compound, space group, system, theory, electron band mass [m_e]
In2Te2Se, Cc, -, r2SCAN+rVV10, 0.16
LaInI4, Amm2, -, r2SCAN+rVV10, 3.03
monoclinic In3ICl2, No. 11, -, r2SCAN+rVV10, 0.34
Pb3SnSe3Br2, P3m1, -, r2SCAN+rVV10, 0.28
orthorhombic RbSrSb, No. 62, -, r2SCAN, 0.30
rhombohedral CaCdGe2O6, No. 146, -, r2SCAN, 0.31
PdGeS3, Pmma, -, r2SCAN+rVV10, 0.45
monoclinic CsCrSnSe4, No. 6, -, r2SCAN+rVV10, 0.59
monoclinic RbCd3V3O11, No. 14, -, r2SCAN, 13.13
K3Sb, P63/mmc, -, r2SCAN+rVV10, 0.18
sulvanite-type Cu3TaSe4, P-43m, -, r2SCAN, 1.10
trigonal Sr2Pb2Al2O7, No. 164, -, r2SCAN, 0.50
CsCaICl2, Cmcm, carriers: both, HSE06 with spin-orbit coupling where it matters, 0.63
orthorhombic Li2Ge2O5, No. 37, -, r2SCAN, 0.53
sulvanite Cu3NbS4, P-43m, -, r2SCAN, 1.28
orthorhombic LaBi2TaO7, No. 74, -, r2SCAN, 0.75
barium monoferrite (BaFe2S4), No. 87, -, r2SCAN+rVV10, 2.82
tetragonal KAgTe2, No. 127, -, r2SCAN, 0.57
trigonal Y2In4O9, No. 165, -, r2SCAN, 0.32
orthorhombic Ag2BrCl, No. 38, -, r2SCAN, 0.26
trigonal CdGa2I8, No. 147, -, r2SCAN, 0.29
trigonal CaMnZnAs2, No. 156, -, r2SCAN, 0.76
orthorhombic TlInCl2, No. 38, -, r2SCAN+rVV10, 0.37
SiPCl, R3m, -, r2SCAN+rVV10, 0.33